{"compound": "cubic double perovskite Ba2MgWO6", "method": "r²SCAN", "εs": 20.7, "lab value": "static permittivity = 19 (complex perovskite, at microwave frequency)"}